Within r²SCAN, Mg2Ru3Ir2Si3 [R-3m, No. 166] is found to have a shear modulus G of 122 GPa and an E of 311 GPa. DyIrSn [P-62m, No. 189] was studied in r²SCAN, where its shear modulus G equals 46 GPa and its E equals 123 GPa.